Simulation summary

## InGaZnO₄ in the amorphous state, O atom (bonded to 1 Ga and 3 Zn; 2.26 Å from the defect) at an O vacancy holding two H (charge +2; as one H on metal and a hydroxyl; the missing O was bonded to 3 In and 1 Zn; nearest metals In at 2.0 Å, In at 2.3 Å, In at 2.4 Å, Zn at 2.4 Å and Zn at 3.0 Å)
r2SCAN results
remark: not checked against measurements; a learned potential made the glass; without the cell's charged background, about 0.2 eV higher per unit of positive charge; with the core hole its sign may differ
initial-state O 1s binding-energy shift (relative to its element's mean in the defect-free film): 0.59 eV
initial-state O 1s binding-energy shift (relative to the same atom without the defect): 0.25 eV